{"formula": "orthorhombic NaCm(CO₃)₂", "sg": "No. 26", "xc": "DFT-r2SCAN", "shortest C–O distance [Å]": 1.28, "shortest Na–O distance [Å]": 2.29, "Cm–O nearest-neighbor distance [Å]": 2.45}
{"formula": "orthorhombic V₂WP₃", "sg": "No. 26", "xc": "DFT-r2SCAN", "V 3d orbital occupancy per atom": 4.1, "V 3d-band center vs. EF (occupied states) [eV]": -2.24, "W 5d orbital occupancy per atom": 5.2, "W 5d-band center vs. EF (occupied states) [eV]": -3.68, "P 3p orbital occupancy per atom": 3.6, "P 3p-band center vs. EF (occupied states) [eV]": -4.61}
{"formula": "orthorhombic FrEuSiS₄", "sg": "No. 19", "xc": "r2SCAN+rVV10", "average Fr Bader charge [e]": 0.85, "average Eu Bader charge [e]": 1.80, "average Si Bader charge [e]": 2.70, "average S Bader charge [e]": -1.34}
{"formula": "tetragonal La₄Cu", "sg": "No. 87", "xc": "DFT-r2SCAN", "orbital-resolved DOS at EF for La 5d (eV⁻¹ per La atom)": 0.97, "orbital-resolved DOS at EF for La 4f (eV⁻¹ per La atom)": 0.11, "orbital-resolved DOS at EF for Cu 3d (eV⁻¹ per Cu atom)": 0.15}
{"formula": "triclinic GaPSe₂S₂", "sg": "No. 1", "xc": "r2SCAN+rVV10", "S 3p orbital occupancy per atom": 4.5, "occupied S 3p band center relative to the valence band maximum [eV]": -2.81}
{"formula": "monoclinic Sr₂YMoO₆", "sg": "No. 12", "xc": "DFT-HSE06", "magnitude of the largest Mo magnetic moment within atomic spheres [μ_B]": 0.51}
{"formula": "tetragonal Cs₂TlIBr₂", "sg": "No. 139", "xc": "r2SCAN+rVV10 shifted to the HSE06 gap", "long-wavelength index of refraction": 1.87, "high-frequency dielectric constant ε∞": 3.49, "refractive index at 589 nm": 1.94, "long-wavelength birefringence": 0.070, "birefringence Δn at 589 nm": 0.102, "Abbe number Vd": 16}
{"formula": "tetragonal TiNbIr₂", "sg": "No. 123", "xc": "DFT-r2SCAN", "rigidity modulus [GPa]": 113, "Young's modulus E [GPa]": 295, "Poisson's ratio": 0.31, "density [g/cc]": 14.2, "hydrostatic bulk modulus [GPa]": 260, "universal anisotropy": 0.33}
{"formula": "BaCu(SeO3)2", "sg": "Pmn21", "xc": "DFT-HSE06", "calculated Eg (direct) [eV]": 3.80}
{"formula": "hexagonal MnCoSi", "sg": "No. 189", "xc": "DFT-r2SCAN", "CIELAB lightness L*": 80, "CIELAB a*": -3, "b* value": -3, "C* (CIELAB color)": 4}
{"formula": "tetragonal Fr₂AgBr₅", "sg": "No. 107", "xc": "r2SCAN+rVV10 shifted to the HSE06 gap", "n⊥c (λ = 589 nm)": 1.33, "RI at 589 nm (along c)": 1.21}
{"formula": "triclinic Na₂LiMnCl₆", "sg": "No. 1", "xc": "r2SCAN+U shifted to the HSE06 gap", "refractive index at 589 nm at 59° to the c axis": 1.47, "refractive index at 589 nm for light polarized at 38° to a": 1.96, "principal refractive index at 589 nm (30° from b)": 2.04}
{"formula": "monoclinic K₂Cr₂SnS₆", "sg": "No. 12", "xc": "DFT-r2SCAN", "hull distance [meV per atom]": 0.0, "crystal binding energy relative to isolated atoms [eV atom⁻¹]": 3.81, "density [g/cc]": 3.24, "energy of formation including the spin-orbit interaction [eV atom⁻¹]": -1.111}
{"formula": "C3H3O3F4", "sg": "C2/c", "xc": "DFT-HSE06", "calculated Eg (direct) [eV]": 6.71, "calculated Eg (with SOC) [eV]": 6.65}
{"formula": "La2Ac3N4", "sg": "P-3m1", "xc": "r2SCAN+rVV10", "shortest Ac–N distance [Å]": 2.54, "shortest La–N distance [Å]": 2.58}
{"formula": "tetragonal Mg₂HgCdS₄", "sg": "No. 121", "xc": "DFT-r2SCAN", "average Mg Bader charge [e]": 1.68, "average Hg Bader charge [e]": 0.59, "average Cd Bader charge [e]": 0.94, "average S Bader charge [e]": -1.22}